First-principles data

HSE06+D3 run on tetragonal Pr2SeS2 [I-42d, tetragonal] finished: energy of formation = -2.3 eV/atom
r²SCAN+D4 run on SiSe2 [P21/c] finished: energy of formation = -0.5 eV/atom; vs measured: SiSe2 (phase not stated): formation enthalpy -177.6 kJ/mol (single crystal, 298.15 K, fluorine combustion calorimetry)
r2SCAN run on rhombohedral Sc4W4C7 [R3m, rhombohedral] finished: energy of formation = -0.5 eV/atom
HSE06 run on MgGaSiN3 [P21] finished: energy of formation = -1.0 eV/atom
r²SCAN+rVV10 run on trigonal GaAl5Sb6 [P31m, trigonal] finished: energy of formation = -0.2 eV/atom
r2SCAN run on hexagonal Al3W4N8 [P63/mmc, hexagonal] finished: energy of formation = -0.9 eV/atom
r2SCAN run on triclinic Ca11ZrC24 [P-1, triclinic] finished: energy of formation = -0.1 eV/atom
r2SCAN run on tetragonal CsRbBa2Hf2Ta2O12 [P-4m2, tetragonal] finished: energy of formation = -3.2 eV/atom
r²SCAN+rVV10 run on monoclinic CsRbSiTe3 [P21/c, monoclinic] finished: energy of formation = -0.8 eV/atom
r²SCANh run on tetragonal Ti2IrO6 [P42/mnm, tetragonal] finished: energy of formation = -2.5 eV/atom
PBEsol run on cubic Ca3ZnO [Pm-3m, cubic] finished: energy of formation = -1.3 eV/atom
r2SCAN run on cubic CuGa5O8 [F-43m, cubic] finished: energy of formation = -1.8 eV/atom
r2SCAN run on monoclinic magnesium pyrovanadate [C2/m, monoclinic] finished: energy of formation = -2.8 eV/atom; vs measured: Mg2V2O7 (triclinic, P-1): formation enthalpy -2835.9 kJ/mol (298 K)
r²SCAN+rVV10 run on BaAu2Te2 [Fmmm] finished: energy of formation = -0.8 eV/atom
r2SCAN run on tetragonal CaCoRuSi2 [P4/nmm, tetragonal] finished: energy of formation = -0.5 eV/atom
r²SCAN+rVV10 run on wurtzite BeTe [P63mc] finished: energy of formation = -0.5 eV/atom
r²SCAN+U run on monoclinic KBa7Cu4(AsO4)7(SO4) [Pm, monoclinic] finished: energy of formation = -2.1 eV/atom
r2SCAN run on monoclinic SmTiO2N [Pc, monoclinic] finished: energy of formation = -3.0 eV/atom
r2SCAN run on monoclinic NbMoAs2S4 [P21/m, monoclinic] finished: energy of formation = -0.8 eV/atom
r²SCAN+rVV10 run on Nd2CoNiSi2 [P-4m2] finished: energy of formation = -0.7 eV/atom
r2SCAN run on Ag7Zr4O12 [P31m] finished: energy of formation = -1.9 eV/atom
r2SCAN run on tetragonal Ac2O2Te [I4/mmm, tetragonal] finished: energy of formation = -3.3 eV/atom
r2SCAN run on trigonal HgZnTi5N4 [P3m1, trigonal] finished: energy of formation = -1.5 eV/atom
r2SCAN run on orthorhombic W3Mo3Ge2Si10 [Cmmm, orthorhombic] finished: energy of formation = -0.3 eV/atom